Simulation summary

We ran rSCAN on monoclinic Au3C6KNa2 (C2/m) (remark: doubtful: it includes the strain energy of another functional's geometry) and found that its mixing energy relative to NaAuC2 and KAuC2 in the P4/mmm structure is 16.71 meV/atom.